Simulation summary

PBE gives anti-Ruddlesden-Popper Sr4Sb2O in I4/mmm (remark: doubtful: it includes the strain energy of another functional's geometry) a formation energy of -1.57 eV per atom.
PBE predicts that the (001) intermetallic Ru2GaBi surface in P2_1 (5.1 Å thick film) has a calculated bandgap of 0.00 eV.
r2SCAN+rVV10 predicts that a neutral Te vacancy (site 1 of 4) in ordered InTe0.5Se0.5 in P1 (32-atom supercell, referenced to the pure elements) (remark: doubtful: it relaxed to a cell whose proportions differ from the given one's by over 8%) has a formation energy of 1.99 eV.
rev-vdW-DF2 predicts that GeSb2Se4 in R3m has a volume of 26.0 Å3/atom.
PBE gives the (101) facet of BaMn2As2 (barium manganese arsenide) in I4/mmm (3.7 Å thick film) (remark: not the ground state) a magnetization M of 1.35 Bohr magnetons per atom.
PBEsol gives neutral Co on the Nb site in L12 NbCo3 in Pm-3m (32-atom host supercell) an avg. 1NN radial relaxation around the defect (+ outward, − inward) of -0.068 Å and a largest displacement of a host atom of 0.068 Å.
PBE+D3(BJ) predicts that LaYO2I2 in Imma has a bulk modulus K of 34 GPa.
PBEsol gives a (0001) surface slab of Te (t ≈ 8 Å, outermost Te atoms replaced with Se) a work function Φ of 5.07 eV.